Simulation summary

bare Cu(111), surface Cu atom (bonded to 9 Cu, and to O of the adsorbate; 0.1 Å above the adsorbate-free surface's top heavy atom; one of 2 alike) beside intact adsorbed SiMe2(OMe)2, coverage 1.14 per nm² by r²SCAN on r²SCAN+rVV10 geometries → Bader charge of Cu (ground state) 0.12 e, Bader charge of Cu (with the core hole, counting its charge) 0.61 e